Simulation summary

[RPBE] chlorine adsorbed on Rh(111) at a coverage of 0.25 monolayer (remark: the added element's arrangement is assumed): work function = 5.00 eV
[optB88-vdW//rev-vdW-DF2] the reaction CCHCHC(C)C* → CCHCHCC* + C* on Ru(10-15) (remark: not checked against measurements): reaction energy (each species adsorbed separately) = -0.91 eV
[HSE06] ordered Ga0.125Al0.875N (Cm), point defect Ru_{Ga}, chemically ordered alloy: highest stable charge = 2 e, lowest stable charge = -2 e
[r2SCAN+rVV10//rev-vdW-DF2] surface reaction SiH2CH3(ads) → SiHCH3(ads) + H(ads) on ScSi(010) with mixed Sc/Si termination (c < a < b) (remark: not checked against measurements; the program warned about an electronic state): reaction energy (each species adsorbed separately) = -0.11 eV
[r2SCAN with HSE06 band edges] quartz (silicon(IV) oxide) (P3_221), point defect N_{O} (remark: this method missed its lab check on levels): zero phonon line (electron capture at charge 0) = 3.99 eV, relaxation energy (electron capture at charge 0) = 1.24 eV, mean phonon energy (electron capture at charge 0) = 102 meV, lower bound on the Huang Rhys factor (electron capture at charge 0) = 12.2, classical barrier to nonradiative capture (electron capture at charge 0) = 1.52 eV, emission width at 300 K (electron capture at charge 0) = 0.85 eV
[HSE06] HfO2 (Pca21), C on O's site next to interstitial H, in its lowest form at each charge (remark: not checked against measurements): relaxation volume (charge -3, Fermi level at the valence band top) = 12.1 Å³, relaxation volume (charge -3, Fermi level at the conduction band bottom) = 7.9 Å³, slope of the formation energy with tensile biaxial strain in the (001) plane (charge -3, Fermi level at the valence band top) = -151 meV/%, slope of the formation energy with tensile strain under uniaxial stress along [100] (charge -3, Fermi level at the valence band top) = 17 meV/%
[scalar-relativistic MP2] pair of neutral Ar and Lu atoms in vacuum, lowest-energy state found, classical scattering from the repulsive branch, as a function of c.m. collision energy (remark: not checked against measurements; less sure, as one determinant describes the pair poorly): momentum-transfer cross section (at 100 eV) = 4.26 Å², momentum-transfer cross section (at 300 eV) = 2.56 Å², momentum-transfer cross section (at 1000 eV) = 1.36 Å²
[PBEsol] platinum monosilicide (PtSi) (Pnma), randomly distributed Pt vacancies, 24% of Pt sites, equivalent to 12.0 per 100 total lattice sites (remark: the perfect host distorts too; a cell changed shape, which a film might not allow): shortest distance from Pt to the nearest Pt = 2.74 Å, shortest distance from Pt to the nearest Si = 2.30 Å, shortest distance from Si to the nearest Si = 2.33 Å
[r2SCAN + T-matrix and Boltzmann transport] 4H-carborundum, point defect Fe_{i}, 4H phase, 1 × 10^20 cm^-3 of defects with charge +2, ignoring scattering by free carriers, mean over crystal directions (remark: this method missed its lab check on dopants that give free carriers; the defect's scattering is probably a little low): lattice thermal conductivity at 200 K = 373 W/(m K), lattice thermal conductivity at 400 K = 156 W/(m K), lattice thermal conductivity at 600 K = 105 W/(m K)
[optB88-vdW//rev-vdW-DF2] H loss from cyclo[C(CHCH3)CHCHCHCH]* to the surface, giving cyclo[C(CHCH2)CHCHCHCH]* + H*, on Al/Co-terminated CoAl(110) (remark: not checked against measurements): reaction energy (each species adsorbed separately) = -0.46 eV
[r2SCAN+rVV10//rev-vdW-DF2] the reaction NiI* → Ni* + I* on Si-terminated NiSi2(111) (remark: this method puts whole depositions too far uphill): reaction energy (each species adsorbed separately) = 0.02 eV
[PBEsol + non-self-consistent spin-orbit coupling on rescaled r2SCAN geometries] Au (Fm-3m), free-standing 0.48 nm diameter [110] nanowire, 3 atoms per repeat, 300 K, current along the wire (remark: not checked against measurements): ballistic conductance = 3.00 G₀, ballistic conductance per cross-sectional area = 1.32 ×10¹⁵ S/m², ratio to the bulk's ballistic conductance per area = 1.43, ratio to the bulk's conductivity (at the same constant relaxation time) = 1.20
[LC-ωPBE-D3(BJ)/SMD//B3LYP-D4] Si–N bond cleavage by aqueous HF2⁻ in the silicon nitride cluster model Si(NH2)F2-NH2, 3 additional explicit water molecules, 1 M etchant, associative mechanism (remark: this method missed its lab check): Gibbs energy of the third intermediate relative to the separated reactants (adduct, 25 °C) = -48.2 kJ/mol, Gibbs energy of the fourth transition state relative to the separated reactants (Si-N breaks, 25 °C) = -14.8 kJ/mol, Gibbs energy of the product complex relative to the separated reactants (25 °C) = -95.8 kJ/mol
[ωB97M-V//ωB97X-D3(BJ)] initial complex formed between WCl5 and SiH2 in the gas phase en route to the insertion product W(SiH2Cl)Cl4, doublet spin state (remark: not checked against measurements; strong spin-orbit coupling is left out): enthalpy at 298 K relative to the separated reactants = -118.9 kJ/mol
[r2SCAN + defect scattering theory] TiSi2 (Fddd), off-center S on Ti's site, with a the shortest axis and c the longest (remark: not checked against measurements): residual resistivity in the dilute limit (averaged over directions) = 23.9 μΩ cm per at.%, residual resistivity in the dilute limit (along a) = 22.3 μΩ cm per at.%, residual resistivity in the dilute limit (along b) = 25.4 μΩ cm per at.%, residual resistivity in the dilute limit (along c) = 24.1 μΩ cm per at.%
[PBE0-D3(BJ)/SMD//B3LYP-D4 with 12 explicit outer waters] aqueous half-reaction [RuO2F2(OH)]⁻ + H2O + 2 H⁺ + 2 e⁻ ⇌ [RuF2(OH)3(H2O)]⁻ (remark: the method's mean absolute error on like measurements is 0.19 V): standard reduction potential vs SHE = 1.20 V
[r2SCAN] amorphous multicomponent oxide with In, Ga and Zn cations in a mole ratio of 2:1:3, O atom (bonded to 1 In and 3 Zn; 3.55 Å from the defect) at interstitial H (charge -1; as a hydroxyl; nearest metals Ga at 2.4 Å, Zn at 2.5 Å, Zn at 2.5 Å, In at 2.5 Å and Zn at 2.6 Å) (remark: such values missed their lab check; a learned potential made the glass; it may ionize in a larger cell; metals trap two of the electrons, and in HSE06 such forms are almost never as stable as charge +1; includes a lasting rearrangement of the glass): quadrupole coupling C_Q of ¹⁷O = -2.46 MHz, field-gradient asymmetry η = 0.53
[PBEsol] clean Si0.5Ge0.5(001)-2×1, band of the Si-H stretch of SiH bonded to two Ge and Si (one mode per cell) at the reacting site after the step SiH2Cl2(g) → SiHCl2* + H* (at the two atoms of one dimer (bare Si and bare Si)), 2.5 nm² surface cell (remark: the product may have lower forms): harmonic wavenumber = 2092 cm-1
[HSE06-D3(BJ)//r2SCAN+rVV10] OH-terminated amorphous Al2O3 (7.2 OH nm⁻²), reaction O-H* + RuCp2 → O-Ru(C5H5)* + CpH (RuCp2 = bis(cyclopentadienyl)ruthenium), surface cell area 1.11 nm² (remark: not checked against measurements; one patch of a glass that a learned potential made; the slab has a lower form): reaction energy (from the separated reactants to the adsorbed products) = 0.78 eV, reaction energy (from the separated reactants to the separated products) = 1.53 eV, desorption energy of the gaseous product = 0.75 eV
[r2SCAN+rVV10] orthorhombic antipolar ZrO2 (space group No. 61, Pbca) containing germanium on 6.25% of its cation sites, epitaxial constraint: polar phase (001), biaxial strain +2%, orientation of lowest energy for this phase, 1 SQS, Zr30Ge2O64 (remark: not checked against measurements): shortest edge of the pseudocubic cell = 4.927 Å, middle edge of the pseudocubic cell = 5.143 Å, longest edge of the pseudocubic cell = 5.402 Å
[r2SCAN] amorphous In-Ga-Zn oxide (In:Ga:Zn = 1:1:2), In atom (neighbours O at 2.07, 2.12, 2.16, 2.26 and 2.40 Å; nearest metal Ga at 2.85 Å; 2.25 Å from the defect) at an O vacancy (charge +1; the missing O was bonded to 1 In and 2 Ga; nearest metals Ga at 1.8 Å, In at 2.3 Å, Ga at 3.0 Å, Zn at 3.1 Å and Ga at 3.4 Å) (remark: not checked against measurements; a learned potential made the glass; it may ionize in a larger cell; this method's Ga and In couplings were 30 to 70% too small in two measured radicals; the isotropic part lacks core polarization; this form is never the stable one in HSE06): isotropic ¹¹⁵In hyperfine coupling = 1051 MHz, principal ¹¹⁵In hyperfine value (smallest in size) = 1017 MHz, principal ¹¹⁵In hyperfine value (middle in size) = 1021 MHz, principal ¹¹⁵In hyperfine value (largest in size) = 1115 MHz
[HSE06 on r2SCAN geometries] amorphous multicomponent oxide with In, Ga and Zn cations in a mole ratio of 2:2:1, O atom (bonded to 1 In, 1 Ga and 2 Zn at 1.89 to 2.24 Å), defect-free quenched configuration #3 (remark: such values missed their lab check; a learned potential made the glass): quadrupole coupling C_Q of ¹⁷O = -2.70 MHz
[ωB97M-V//ωB97X-D3(BJ)] gaseous CF3CF2CHF2, name: 1,1,1,2,2,3,3-heptafluoropropane (remark: the ion is at best metastable): C 2p share of the extra electron's orbital in the much stretched anion = 50 %, F 2p share of the extra electron's orbital in the much stretched anion = 39 %, share of the extra electron's orbital in the much stretched anion that lies outside the free atoms' occupied shells = 5 %, root-mean-square radius of the extra electron's orbital in the much stretched anion = 1.5 Å
[HSE06] Si3N4 on polar-face Al0.25Ga0.75N, N atom (bonded to 2 Si at 1.73 Å and 1 Ga at 1.91 Å; 3.7 Å from the defect's centre; 1.2 Å into the amorphous Si3N4 from the interface at the metal face (0001) of Al0.25Ga0.75N) at interstitial H (charge -1; 0.9 Å into the amorphous Si3N4 from the interface at the metal face (0001) of Al0.25Ga0.75N) in a stack (remark: one small model of the interface; a bond of the stack has broken): intrinsic-atomic-orbital (IAO) charge of N (ground state) = -1.08 e
[r2SCAN+rVV10 on rescaled r2SCAN geometries] wolfram (W) (Im-3m), fluorine diffusing interstitially (remark: not checked against measurements): migration barrier for diffusion in three dimensions (without zero-point energy) = 0.35 eV, migration barrier for diffusion in three dimensions (with zero-point energy from r2SCAN) = 0.32 eV
[PBEsol] tetragonal (P42/nmc) HfO2:Sr with Sr at a cation-site fraction of 3.12% and compensating V_O at an O-site fraction of 1.56%, epitaxial constraint: polar phase (111), biaxial strain -3%, orientation of lowest energy for this phase, 1 SQS, Hf31SrO63 (remark: not checked against measurements; the tetragonal cell is distorted, and is tetragonal only on average): shortest edge of the pseudocubic cell = 5.092 Å, middle edge of the pseudocubic cell = 5.099 Å, longest edge of the pseudocubic cell = 5.213 Å
[HSE06] beta-Ga2O3 (C2/m), Cr on Ga's site, charge +2, spin 1/2, on the Ga site with 4 O at a mean 1.84 Å, about Cs symmetry, nucleus: Ga with 6 O at 1.90 to 2.14 Å, 3.33 Å from the atom with the most spin (remark: the isotropic part lacks core polarization): principal ⁶⁹Ga hyperfine value (smallest in size) = 10.2 MHz, principal ⁶⁹Ga hyperfine value (middle in size) = 10.5 MHz, principal ⁶⁹Ga hyperfine value (largest in size) = 13.5 MHz
[optB88-vdW//rev-vdW-DF2] bond scission in SiCl4* yielding SiCl3* + Cl* on hexagonal MoSi2(10-11) terminated by Si atoms (remark: the same calculation in rev-vdW-DF2 missed its lab check): activation barrier from the adsorbed reactant = 0.85 eV, energy of the transition state relative to the gas-phase reactant = 0.31 eV
[r2SCAN+rVV10] wurtzite Al0.75Sc0.25N with 12.5% Zn on the cation sublattice compensated by V_N on 4.17% of N sites, fully relaxed, single Al30Sc12Zn6N46 SQS: effective coordination number of N = 3.8, mean bond length of N = 1.933 Å
[a mean-field microkinetic model on r2SCAN+rVV10//rev-vdW-DF2 (worse than guessing on published processes)] thermal ALD cycle WCl5 → purge → SiH3Cl → purge for WSi2 on Si-terminated WSi2(112) of the tetragonal phase, doses: 10 Pa for 2 s then 100 Pa for 10 s, with 5 s purges (remark: this model missed its lab check; some by-products' volatility is assumed; saturation is unsure, as dense layers rebuild the surface; a dose's limit may be the assumed depth at some temperatures): lowest temperature of the ALD window (scanned from 50 to 400 °C) = 400 °C, highest temperature of the ALD window (scanned from 50 to 400 °C) = 400 °C
[HSE06 + transition-state theory with a kT/h prefactor] O vacancy in the vicinity of the a-InGa3Zn2O8/a-HfO2 interface, 0.7 Å into the amorphous InGa3Zn2O8 from interface 1, total charge 0, reaction: the O vacancy + H2 → 2 H on its cations (remark: one path at one site in one model; an end point may not be fully relaxed; may include a change elsewhere in the stack; not checked against measurements): log10 of the zero-point-corrected forward rate per second (at 125 °C) = -4.3, log10 of the zero-point-corrected forward rate per second (at 400 °C) = 3.0
[transition-state theory on HSE06-D3(BJ)//r2SCAN+rVV10] clean Si(001)-2×1, reaction B2H6(g) → BH3* + BH3* (dissociative adsorption; the two halves go to opposite ends of two neighbouring dimers) at whichever two nearby dimer atoms give the lowest path (bare Si and bare Si), 2.36 nm² cell (remark: r2SCAN+rVV10 missed its lab check on barriers): log10 of the rate constant of crossing the barrier in s⁻¹ (from an intermediate, 800 °C) = 9.8, log10 of the rate constant of crossing the barrier in s⁻¹ (from an intermediate, 1000 °C) = 10.4